DFT results

Compound, Space group, System, Functional, Result
trigonal TaBGe2, "P3m1, #156", -, LAK, calculated energy of the lowest unoccupied state relative to the highest occupied state 0.000 eV
NbW4, R-3m, "Ta substituting for Nb, 25% Ta", LDA, DOS near EF (about ±0.4 eV) 0.435 states/eV per atom